DFT results

[rev-vdW-DF2] TaCp(CO)2 adsorbed on Si-terminated TaSi2(10-12) (remark: the surface itself rearranges): shortest bond from adsorbate Ta to surface Si = 2.54 Å, shortest bond from adsorbate Ta to surface Ta = 3.15 Å, shortest bond from adsorbate C to surface Si = 2.09 Å, shortest bond from adsorbate C to surface Ta = 2.20 Å, shortest bond from adsorbate O to surface Ta = 2.04 Å, longest Ta-C bond length within the adsorbate = 2.42 Å